DFT results

According to TASK on r2SCAN+rVV10 geometries, a shorted capacitor of polar (Pca21) ZrO2 (001) between W(110) electrodes (8 cation planes thick, bcc W strained to fit the film, abrupt single-domain model, polarization counted from cubic fluorite, with 1/2 H added for each outermost cation at its top interface, polarized away from the top interface) (remark: not checked against measurements) has a Φ_n(top interface) − Φ_n(stoichiometric top interface) of -0.03 eV. At the RPBE on r2SCAN+rVV10 geometries level, (001)-oriented polar orthorhombic ZrO₂ (space group Pca2_1) between short-circuited titanium-terminated TiN(111) electrodes (8 cation planes thick, rock-salt TiN strained to fit the film, abrupt single-domain model, polarization counted from cubic fluorite, with 1/2 O added for each outermost cation at its top interface, polarized toward the top interface) (remark: not checked against measurements; a band edge is near the Fermi level in r2SCAN+rVV10, so carriers may spill into the film in the reference capacitor; electrons in the film probably pin an interface's barrier in the reference capacitor) shows a Φ_n(top interface) − Φ_n(stoichiometric top interface) of 0.08 eV. At the RPBE on r2SCAN+rVV10 geometries level, a ferroelectric o-phase (Pca21) Hf₀.₅Zr₀.₅O₂ (111) layer between two grounded Ru (0001) contacts (6 cation planes thick, ordered alloy, hcp Ru strained to fit the film, abrupt single-domain model, polarization counted from cubic fluorite, with Hf in place of all the outermost cations at its top interface, polarized away from the top interface) (remark: not checked against measurements) shows a Φ_n(top interface) − Φ_n(stoichiometric top interface) of -0.07 eV. At the r2SCAN+rVV10 level, a slab of Pca2_1 Hf₀.₅Zr₀.₅O₂(111) in contact on both sides with the (111) surface of short-circuited rhodium electrodes (6 cation planes thick, ordered alloy, fcc Rh strained to fit the film, abrupt single-domain model, polarization counted from cubic fluorite, with 1/2 N added for each outermost cation at its top interface, polarized toward the top interface) (remark: not checked against measurements) shows a Φ_n(top interface) − Φ_n(stoichiometric top interface) of 0.19 eV.